Computed values

crystal  symmetry  case  theory  work function [eV]
WMoAl2N4  P3m1  (11-20) surface, 7.5 Å film  DFT-PBEsol  3.89